compound  case  functional  remark  result
H loss from adsorbed Mo(NH)(CO)3 to give MoN(CO)3* and H* on β-Mo2N(001) with Mo/N termination  -  rev-vdW-DF2  -  N-H distance in the transition state (breaking bond) 1.46 Å; magnitude of the transition state's imaginary frequency (rigid slab) 1224 cm-1; net Bader charge on the adsorbate in the transition state -2.32 e; zero-point correction to the forward barrier -0.22 eV
the reaction CHNH2* → CHNH* + H* on Rh(111)  -  rev-vdW-DF2  -  N-H distance in the transition state (breaking bond) 1.47 Å; magnitude of the transition state's imaginary frequency (rigid slab) 1211 cm-1; net Bader charge on the adsorbate in the transition state -0.17 e; zero-point correction to the forward barrier -0.25 eV
the reaction NH3* → NH2* + H* on Al-terminated γ-TiAl(110)  -  rev-vdW-DF2  -  N-H distance in the transition state (breaking bond) 1.46 Å; magnitude of the transition state's imaginary frequency (rigid slab) 1342 cm-1; net Bader charge on the adsorbate in the transition state -0.89 e; zero-point correction to the forward barrier -0.22 eV
the reaction N2H4* + Cl* → NH2NH* + HCl* on Mo(110) precovered with 5.3 Cl per nm²  1.12 nm² cell  rev-vdW-DF2  the layer rearranges into a higher form than its reference, and a lower one may exist  N-H distance in the transition state (breaking bond) 1.43 Å; H-Cl distance in the transition state (forming bond) 1.46 Å; magnitude of the transition state's imaginary frequency (rigid slab) 313 cm-1; net Bader charge on the adsorbate in the transition state -0.55 e; zero-point correction to the forward barrier -0.19 eV
the reaction HMe-amd* → Me-amd* + H* on Al/Sc-terminated Al3Sc(111)  HMe-amd: N,N'-dimethylacetamidine, Me-amd: N,N'-dimethylacetamidinate  rev-vdW-DF2  -  N-H distance in the transition state (breaking bond) 1.35 Å; magnitude of the transition state's imaginary frequency (rigid slab) 1157 cm-1; net Bader charge on the adsorbate in the transition state -0.87 e; zero-point correction to the forward barrier -0.16 eV
reaction Ta(NH2)Cp(CO)* → TaCp(NH)(CO)* + H* on N-terminated ε-TaN(10-11)  -  rev-vdW-DF2  -  N-H distance in the transition state (breaking bond) 1.47 Å; magnitude of the transition state's imaginary frequency (rigid slab) 1394 cm-1; net Bader charge on the adsorbate in the transition state -0.84 e; zero-point correction to the forward barrier -0.21 eV
reaction of adsorbed NH3 with adsorbed O to form adsorbed NH2 and adsorbed OH on the Si-terminated (111) surface of TiSi2 in the C54 structure  -  rev-vdW-DF2  -  N-H distance in the transition state (breaking bond) 1.46 Å; H-O distance in the transition state (forming bond) 1.15 Å; magnitude of the transition state's imaginary frequency (rigid slab) 603 cm-1; net Bader charge on the adsorbate in the transition state -1.53 e; zero-point correction to the forward barrier -0.13 eV
CH3C(CH3)NH* → CH3C(CH3)N* + H* on W(110)  -  rev-vdW-DF2  -  N-H distance in the transition state (breaking bond) 1.41 Å; magnitude of the transition state's imaginary frequency (rigid slab) 1247 cm-1; net Bader charge on the adsorbate in the transition state -0.99 e; zero-point correction to the forward barrier -0.16 eV